Simulation summary

Compound & Case & Method & Mean Ti-N bond length [Å] & Mean Ti-C bond length [Å] & Shortest intermolecular C-H contact [Å] & Shortest intermolecular H-H contact [Å] & Shortest intermolecular C-C contact [Å] \\
\hline
solid Ti(C15H27NSi)(C4H6) (C15H27NSi has SMILES Cc1c(C)c(C)[c-]([Si](C)(C)[N-]C(C)(C)C)c1C, C4H6 has SMILES C=CC=C) & molecular crystal, space group P212121, 4 formula units per primitive cell, an ordered model of a disordered crystal & rev-vdW-DF2 & 1.998 & 2.314 & 2.58 & 2.20 & 3.42 \\